Computed values

1. RhCo (space group Amm2, orthorhombic): MACE-MPA-0 (machine-learned potential) minimum optical phonon frequency ω_min at the Γ point (imaginary modes negative) 139.3 cm⁻¹
2. Ti4CoIrAl4 (space group P-1): r2SCAN (remark: doubtful: the cells may be in different spin or electronic states, so their differences needn't come from the stated change) cell volume per atom 15.1 A^3/atom
3. HfZrS2Te2 (space group P-3m1), +1% biaxial strain in the (0001) plane: r²SCAN-L density of electronic states g(E) within roughly 0.2 eV on either side of the Fermi level 0.291 states/eV per atom
4. GaAl3Ba2Se8 (space group Pm, monoclinic): HSE06 (remark: doubtful: it includes the strain energy of another functional's geometry) alloy formation enthalpy from the Cccm parent compounds BaGa2Se4 and BaAl2Se4 0.594 meV/atom
5. α-tin(II) sulfide, -1.5% uniaxial strain along [010]: PBEsol minimum optical phonon frequency ω_min at the Γ point (imaginary modes negative) 38.46 cm⁻¹
6. Rh2TaMg (space group Fm-3m, cubic): PBEsol minimum optical phonon frequency ω_min at the Γ point (imaginary modes negative) 156.7 cm⁻¹
7. Ti2NbMoN2 (space group Imm2): HISS cell volume per atom 12.3 A^3/atom
8. AgNiTi2 (space group P4/mmm, tetragonal): HSE06 calculated energy band gap 0.00 eV
9. In2Zn2LuY3 (space group I4mm, tetragonal): r2SCAN density of electronic states g(E) within roughly 0.4 eV on either side of the Fermi level 0.573 states/eV per atom, Γ-point frequency of the computational cell's topmost phonon branch 182.1 cm⁻¹, alloy formation enthalpy from the P4/mmm parent compounds Y2ZnIn and Lu2ZnIn 1.133 meV/atom
10. TiMn2Si (space group Fm-3m): r2SCAN (remark: doubtful) mass per unit volume 6.478 g/cm^3, mean nearest-neighbour distance 2.492 angstrom, length of lattice vector a 5.754 angstrom, Ti-site bond length averaged over the 8 nearest neighbours 2.492 angstrom
11. wurtz-kesterite copper zinc silicon sulfide, +2.4% biaxial strain in the (100) plane: r2SCAN total (electronic + ionic) dielectric constant 9.0
12. BaSc2O2 (space group I4/mmm): r2SCAN calculated energy band gap 0.00 eV
13. SnHfSe4 (space group C2/m, monoclinic): BEEF-vdW density of electronic states g(E) within roughly 0.2 eV on either side of the Fermi level 0.262 states/eV per atom
14. Pb2WO5 (space group C2/c): HSE12 cell volume per atom 15.0 A^3/atom
15. Mg5S2Te3 (space group I-4m2, tetragonal): r2SCAN conduction-band effective mass 0.24 m₀
16. AuLaGe (space group P-6m2, hexagonal): PBEsol ΔH_f -0.87 eV/atom